First-principles data

With PBEsol, we obtain for TiVO4 [P-421m, No. 113] (remark: without LO-TO splitting) a top zone-centre optical mode of 737 cm⁻¹.
With PBEsol0, we obtain for As incorporated on the S sublattice (AsS) (7-fold site) in Cs2S3 [Cmc21, No. 36] (8.33% As doping) a calculated occupied-unoccupied gap of 2.080 eV, a total magnetization of the cell of 1 μ_B and a maximum local spin moment of 0.302 μ_B.